compound	space group	system	method	remark	result
ordered PtSe₀.₂₅S₁.₇₅	-	neutral sulfur-site vacancy (site 3 of 3) in a sheet, 36-atom simulation cell	GGA-PBE	-	vertical distance between the top and bottom atoms 2.643 angstrom; mean outward relaxation of the nearest neighbours around the defect -0.022 angstrom; largest host-atom relaxation distance 0.061 angstrom
tungsten disulfide (WS₂)	-	neutral tungsten-site vacancy in a sheet, 36-atom simulation cell	GGA-PBEsol	-	vertical distance between the top and bottom atoms 3.136 angstrom; mean outward relaxation of the nearest neighbours around the defect 0.033 angstrom; largest host-atom relaxation distance 0.055 angstrom
hafnium disulfide (HfS₂)	-	neutral hafnium-site vacancy in a sheet, 36-atom simulation cell	GGA-PBE	-	vertical distance between the top and bottom atoms 2.915 angstrom; mean outward relaxation of the nearest neighbours around the defect -0.039 angstrom; largest host-atom relaxation distance 0.076 angstrom
niobium monohydride (NbH)	-	(001) film, around 8 angstroms thick, outermost hydrogen swapped out for bromine	GGA-PBEsol	-	vertical distance between the top and bottom atoms 9.209 angstrom; minimum distance d_min from a substitution site to any atom in the rest of the slab 2.740 angstrom
ordered Ge₀.₅Si₀.₅P	-	selenium substitutional on phosphorus (site 5 of 6) in a sheet, with 5.56% selenium	GGA-PBE	-	vertical distance between the top and bottom atoms 4.867 angstrom; ⟨d⟩ from the doped site to its 3 NNs 2.487 angstrom; per-atom area change ΔA/A0 0.929 %
arsenic triselenide (As₂Se₃)	-	neutral arsenic-site vacancy (6-fold site) in a sheet, 30-atom simulation cell	DFT-LDA	-	vertical distance between the top and bottom atoms 5.502 angstrom; mean outward relaxation of the nearest neighbours around the defect -0.147 angstrom; largest host-atom relaxation distance 0.864 angstrom
GeSb₂Se₂Te₂	-	neutral germanium-site vacancy in a sheet, 28-atom simulation cell	rVV10	-	vertical distance between the top and bottom atoms 11.00 angstrom; mean outward relaxation of the nearest neighbours around the defect -0.120 angstrom; largest host-atom relaxation distance 1.007 angstrom
WTe2	-	Sb substituting for Te in a sheet, under +1% of biaxial strain in its plane, 4.17% Sb	GGA-PBEsol	-	vertical distance between the top and bottom atoms 3.767 angstrom; ⟨d⟩ from the doped site to its 3 NNs 2.766 angstrom; per-atom area change ΔA/A0 0.000 %
Sb2Se3	-	Ge substituting for Sb (6-fold site) in a sheet, 12.5% Ge	GGA-PBE	-	vertical distance between the top and bottom atoms 6.155 angstrom; ⟨d⟩ from the doped site to its 6 NNs 2.763 angstrom; per-atom area change ΔA/A0 -5.900 %
zirconium molybdate (ZrMo₂O₈)	-	niobium substitutional on molybdenum in a sheet, with 16.7% niobium	GGA-PBE	-	vertical distance between the top and bottom atoms 7.136 angstrom; ⟨d⟩ from the doped site to its 4 NNs 1.855 angstrom; per-atom area change ΔA/A0 0.502 %
TiSnSe₄	-	bismuth substitutional on selenium (next to 1 Sn and 2 Ti) in a sheet, with 6.25% bismuth	GGA-PBEsol	-	vertical distance between the top and bottom atoms 3.704 angstrom; ⟨d⟩ from the doped site to its 3 NNs 2.884 angstrom; per-atom area change ΔA/A0 3.664 %
tin monoxide (SnO)	Pmn2₁	sheet, N = 2 layers	r²SCAN+rVV10	doubtful	vertical distance between the top and bottom atoms 8.435 angstrom
VSe2	-	Nb substituting for V in a sheet, under +1.5% of biaxial strain in its plane, 14.3% Nb	GGA-PBEsol	not the ground state	vertical distance between the top and bottom atoms 3.212 angstrom; ⟨d⟩ from the doped site to its 6 NNs 2.560 angstrom; per-atom area change ΔA/A0 0.000 %
Mo3S4Te2	-	neutral S vacancy (site 3 of 4) in a sheet, 27-atom cell	GGA-PBEsol	-	vertical distance between the top and bottom atoms 3.548 angstrom; mean outward relaxation of the nearest neighbours around the defect -0.005 angstrom; largest host-atom relaxation distance 0.067 angstrom
tantalum disulfide (TaS₂)	-	niobium substitutional on tantalum in a sheet, with 8.33% niobium	GGA-PBEsol	-	vertical distance between the top and bottom atoms 3.156 angstrom; ⟨d⟩ from the doped site to its 6 NNs 2.483 angstrom; per-atom area change ΔA/A0 0.018 %
indium monosulfide (InS)	-	germanium substitutional on indium in a sheet, with 25% germanium	GGA-PBEsol	-	vertical distance between the top and bottom atoms 5.038 angstrom; ⟨d⟩ from the doped site to its 4 NNs 2.437 angstrom; per-atom area change ΔA/A0 1.225 %